{"formula": "Cu7P", "sg": "Fm-3m, no. 225", "xc": "RPA@r²SCAN", "formation energy [eV atom⁻¹]": 0.02}
{"formula": "L21 Co2FeSi", "case": "+2.25% (001) biaxial strain, out-of-plane dimension fixed", "xc": "PBEsol", "calculated energy band gap [eV]": 0.00}
{"formula": "Ga5N2Sb3", "sg": "Imm2, no. 44", "xc": "HSE06", "atomic volume [Å³ per atom]": 18.8}
{"formula": "Ga5P3As2", "sg": "R3m", "xc": "PBEsol", "remark": "doubtful", "mean electronic dielectric constant ε_∞": 11.73, "average κ_L at 300 K [W/m·K]": 32.32, "κ_L perpendicular to c at 300 K [W/m·K]": 36.16, "c-axis phonon thermal conductivity κ_ph at T = 300 K [W/m·K]": 24.65, "isotopically pure lattice thermal conductivity κ_pure at 300 K, averaged over x, y and z [W/m·K]": 33.24, "static refractive index n(0) averaged over directions": 3.425}
{"formula": "ZrAuZn4", "sg": "P6/mmm, no. 191", "case": "+1.6% equibiaxial strain in (11-20)", "xc": "HSE06", "calculated energy band gap [eV]": 0.00}
{"formula": "Y4RuZn3", "sg": "P4/mmm, no. 123", "case": "in the Y4RuCu3 lattice", "xc": "PBEsol", "density of electronic states g(E) within roughly 0.2 eV on either side of the Fermi level [states/eV per atom]": 0.866}
{"formula": "TaNiSi", "sg": "F-43m", "case": "at 20 GPa", "xc": "r2SCAN", "remark": "without LO-TO splitting", "ω_max(Γ) [cm⁻¹]": 357}
{"formula": "BaMg2P2", "sg": "I4/mmm, no. 139", "xc": "PET-OMAD-S (machine-learned potential)", "C44 [GPa]": 15.26, "polycrystalline Poisson's ratio ν (Hill average)": 0.244, "polycrystalline longitudinal sound velocity [km/s]": 4.864, "isotropic aggregate V_S [km/s]": 2.830, "θ_D from elastic constants [K]": 326.7}